Crystal, System, Method, Remark, Bond length O-O [Å], Bond length O-Si (to the surface) [Å], Height above the adsorbate-free surface's top heavy atom [Å]
amorphous SiO2 with 2.1 OSiMe3 and 2.1 OH per nm², "O atom (in O2; bonded to O, and to Si of the surface) of reacted O2 (turned into CH3O2 (with CH3 from the slab, on Si)), coverage 0.69 per nm²", r2SCAN+rVV10, "one small patch, and a learned potential made the glass; the surface is metastable, as it has a lower form; other products may be lower", 1.48, 1.68, -0.6